Calculations on a C atom (in C4H12N2Sn; bonded to 3 H and N; one of 4 alike) of reacted Sn(NMe2)4 (split into C4H12N2Sn (on W) and 2 × C2H6N (on W)) on bare W(110) (coverage 0.88 per nm²) with RPBE ΔSCF on r²SCAN+rVV10 geometries (remark: its lab check passed, but had no case like this; other products may be lower; the hole is probably overscreened in this small cell; a charge-transfer final state, so the main line may lie higher) yield a C 1s binding energy (referenced to the Fermi level, calibrated to one measured line) of 286.13 eV.
Calculations on the reaction HF(g) → HF(surface, split or whole) on OH-terminated α-quartz SiO2(0001) (9.7 geminal OH per nm²) after uptake of 5.6 HF per nm² (1.44 nm² surface cell) with (RPA+rSE)@PBEsol//r²SCAN+rVV10 (remark: not checked against measurements) yield a ΔEr averaged over coverage from 0 to this value of -0.71 eV.
Calculations on an O atom (bonded to 1 In, 1 Ga and 1 Zn; 3.27 Å from the defect) at an O vacancy holding one H (charge +1; as H on metal; the missing O was bonded to 2 In and 1 Ga; nearest metals Ga at 1.9 Å, In at 2.3 Å, In at 2.6 Å, Zn at 2.8 Å and In at 3.1 Å) in amorphous InGaZnO4 (cooled at 270 K/ps) with r2SCAN meta-GGA (remark: such values missed their lab check; a learned potential made the glass) yield a ¹⁷O QCC (C_Q) of 6.47 MHz and an EFG asymmetry parameter η of 0.30.
Calculations on the tetragonal (P42/nmc) phase of ZrO2 doped with Mg on 3.12% of cation sites, with 1.56% of the O sites vacant for charge compensation (film constrained in plane to the (001) net of the polar phase, biaxially strained by 0%, own lowest-energy orientation, alloy modeled by one Zr31MgO63 SQS) with DFT (PBEsol) (remark: the same calculation in r2SCAN+rVV10 missed its lab check) yield a ΔE relative to the polar Pca2_1 film of 23.0 meV per formula unit.